Q: What does r2SCAN meta-GGA give for L12-ordered Mn3Ir?
A: The dν/dP of the highest-wavenumber mode is 2.8 cm-1/GPa, the Grueneisen coefficient of the highest-lying vibrational mode is 1.49, the lowest mode Grüneisen parameter γi, excluding modes below 50 cm-1 is 1.49 and the bulk modulus of elasticity is 142 GPa.

Q: What does r2SCAN meta-GGA give for monoclinic Sr2(CN2)Cl2 (C2/m, monoclinic)?
A: The dν/dP of the highest-wavenumber mode is 9.6 cm-1/GPa, the Grueneisen coefficient of the highest-lying vibrational mode is 0.21, the lowest mode Grüneisen parameter γi, excluding modes below 50 cm-1 is -0.01 and the bulk modulus of elasticity is 45 GPa.

Q: What does r2SCAN meta-GGA give for tetragonal CuGa3P2Se2 (P-4m2, tetragonal)?
A: The dν/dP of the highest-wavenumber mode is 5.1 cm-1/GPa, the Grueneisen coefficient of the highest-lying vibrational mode is 1.07, the lowest mode Grüneisen parameter γi, excluding modes below 50 cm-1 is -0.7 and the bulk modulus of elasticity is 78 GPa.

Q: What does r2SCAN meta-GGA give for Heusler Ru2MnSi?
A: The dν/dP of the highest-wavenumber mode is 2.6 cm-1/GPa, the Grueneisen coefficient of the highest-lying vibrational mode is 2.19, the lowest mode Grüneisen parameter γi, excluding modes below 50 cm-1 is 1.9 and the bulk modulus of elasticity is 257 GPa.